First-principles data

| Compound | Space group | Case | Method | Remark | Result |
|---|---|---|---|---|---|
| La2Cu2P3 | P-1 | S substituting for P (8-fold site), 1 in 12 | r2SCAN | - | substitutional energy -0.84 eV |
| Ca4BiTe2I | I4/mmm | - | HSE06 | - | volume 33.6 Å³ per atom |
| Mg14MnBi | P-6m2 | - | HSE06 | - | electronic density of states near the Fermi level (within about 0.4 eV) 0.388 states/eV per atom; spin polarisation in the vicinity of the Fermi level -6.09 %; maximum local spin moment 4.622 Bohr magnetons |
| SrInBF6 | P1 | 2D sheet, 2-layer-thick film | vdW-DF | doubtful | ionization energy 7.32 eV |
| (010) CoCu4Al5 surface | C2/m | d_slab = 8.0 Å | MACE-MPA-0 (machine-learned potential) | - | surface energy 1.42 J m-2 |
| VNi5 | - | (110) film, about 9 Å thick ({311} on the underlying cubic axes) | PBEsol | - | work function Φ 4.91 eV |
| SnZrGe2O7 | C2 | neutral Sn interstitial, 33-atom cell | DD-r2SCANH+SOC | - | calculated widest gap in the density of states around EF 3.143 eV; calculated energy gap between occupied and unoccupied states 3.143 eV |
| Nb2Ni2GeSi | P4mm | neutral Si-on-Ge antisite, 24-atom cell, from the pure elements | HSE06 | doubtful: it includes the strain energy of another functional's geometry | ΔEf -0.63 eV |